DFT results

GGA-PBEsol run on C at the Σ3 (111)[1-10] symmetric tilt grain boundary in bcc W, one solute atom per 0.70 nm² (remark: the same calculation in r2SCAN missed its lab check) finished: segregation energy from an interstitial site in bulk W (negative if bound) (most stable site) = -3.11 eV